compound; symmetry; case; method; remark; result
Al1 Au1 Ti1; No. 194; (10-10)-plane biaxial strain: +1.5%, cell clamped out of plane; LDA+SOC; -; density of states within about 0.2 eV of the Fermi level 0.980 states/eV per atom
Al2 Ni1 Rh1; No. 225; -; AM05; -; "density of states within about 0.2 eV of the Fermi level 0.604 states/eV per atom; mean Fermi velocity 4.901 10⁵ m/s"
Ni4 Sc3 Zn2; No. 12; same cell size and shape as Sc3Pd4Zn2; DFT (r2SCAN); -; "density of states within about 0.2 eV of the Fermi level 0.631 states/eV per atom; shear modulus (Hill average) 23.93 GPa; Young's modulus (Hill average) 62.42 GPa; Poisson's ratio (Hill average) 0.304; longitudinal speed of sound in a polycrystal 3.934 km/s; transverse speed of sound in a polycrystal 2.088 km/s"
Ca1 Mg1 Pd2 Si2; No. 164; -; PBEsol+SOC; -; density of states within about 0.2 eV of the Fermi level 0.418 states/eV per atom
Be1 Cu4 S5; No. 160; -; TM; -; density of states within about 0.2 eV of the Fermi level 0.655 states/eV per atom
Ba1 La1 Pt4; No. 216; -; PBEsol+SOC; -; density of states within about 0.2 eV of the Fermi level 0.666 states/eV per atom
α-MoB; -; -1.5% [001] uniaxial strain; hybrid DFT (HSE06); -; "density of states within about 0.2 eV of the Fermi level 0.274 states/eV per atom; energy relative to the unstrained cell 3.821 meV/atom; uniaxial stress, positive in tension -7.949 GPa"
Cu2 In1 Y2; No. 127; +1.6% [110] uniaxial strain; SG4; -; "density of states within about 0.2 eV of the Fermi level 0.776 states/eV per atom; energy relative to the unstrained cell 1.268 meV/atom; uniaxial stress, positive in tension 1.300 GPa"
In1 N2 Ti6 Tl1; No. 123; -; DFT (r2SCAN); doubtful: the average over energy may be far from the value at the Fermi level itself, and can even change the other way; density of states within about 0.2 eV of the Fermi level 0.987 states/eV per atom
LaNd2SnO; P4/mmm; -; DFT (r2SCAN); doubtful: the cells may be in different spin or electronic states, so their differences needn't come from the stated change; "density of states within about 0.2 eV of the Fermi level 1.268 states/eV per atom; spin polarisation near the Fermi level 67.53 %; largest spin moment on one atom 3.201 μB"
Ag5 Pd3; No. 38; same cell size and shape as Ag5Cu3; DFT (PBEsol); -; density of states within about 0.2 eV of the Fermi level 0.394 states/eV per atom
Co3 Fe3 Mn1 Pt1; No. 25; biaxially strained by +0.8% in the (010) plane; DFT (PBEsol); -; "density of states within about 0.2 eV of the Fermi level 0.884 states/eV per atom; spin polarisation near the Fermi level -10.08 %; largest spin moment on one atom 2.769 μB; energy relative to the unstrained cell 1.740 meV/atom; mean in-plane stress, positive in tension 3.031 GPa"
Br3 Cs1 Hf1; No. 194; -; rSCAN; -; density of states within about 0.2 eV of the Fermi level 0.470 states/eV per atom
Al3 Se2; No. 166; -; MS2; -; density of states within about 0.2 eV of the Fermi level 0.316 states/eV per atom
Al1 Rh1 Ru1 Ti1; No. 216; biaxially strained by +1.2% in the (110) plane; DFT (r2SCAN); -; "density of states within about 0.2 eV of the Fermi level 0.052 states/eV per atom; energy relative to the unstrained cell 4.941 meV/atom; mean in-plane stress, positive in tension 5.001 GPa"
Mg2 Mo1 N4 Zr1; No. 10; -; DFT (r2SCAN); -; density of states within about 0.2 eV of the Fermi level 0.407 states/eV per atom
B3 Cr2; No. 63; -0.5% [010] uniaxial strain; DFT (PBEsol); -; "density of states within about 0.2 eV of the Fermi level 0.637 states/eV per atom; energy relative to the unstrained cell 0.394 meV/atom; uniaxial stress, positive in tension -2.810 GPa"
MnFe2Si; Fm-3m; +1.5% biaxial strain in the (001) plane; MS-B86bl; -; "density of states within about 0.2 eV of the Fermi level 0.526 states/eV per atom; mean Fermi velocity 1.780 10⁵ m/s; spin polarisation near the Fermi level 99.34 %; largest spin moment on one atom 2.538 μB; mean in-plane stress, positive in tension 1.303 GPa"
Sc5Co; C2/m; +1% biaxial strain in the (001) plane, other dimensions held; GAM; -; density of states within about 0.2 eV of the Fermi level 1.360 states/eV per atom
Co5 Ir2 Pt3; No. 156; (0001)-plane biaxial strain: +2.25%, cell clamped out of plane; DFT (r2SCAN); -; "density of states within about 0.2 eV of the Fermi level 0.966 states/eV per atom; spin polarisation near the Fermi level -37.60 %; largest spin moment on one atom 2.093 μB; mean in-plane stress, positive in tension 11.76 GPa"
BaIr; R-3m; -; BLYP; -; "density of states within about 0.2 eV of the Fermi level 1.429 states/eV per atom; mean Fermi velocity 2.606 10⁵ m/s"
Fe1 Ir8; No. 139; biaxially strained by +2% in the (001) plane; DFT (PBEsol); -; "density of states within about 0.2 eV of the Fermi level 0.971 states/eV per atom; spin polarisation near the Fermi level 11.99 %; largest spin moment on one atom 2.256 μB; energy relative to the unstrained cell 20.13 meV/atom; mean in-plane stress, positive in tension 11.24 GPa"
ordered GaAs0.8Sb0.2; No. 166; same cell size and shape as In5As4Sb; DFT (r2SCAN); doubtful; density of states within about 0.2 eV of the Fermi level 0.419 states/eV per atom
I; I4/mmm; at 4 GPa; PBEsol+D3(BJ); -; "density of states within about 0.2 eV of the Fermi level 0.444 states/eV per atom; mean Fermi velocity 13.42 10⁵ m/s"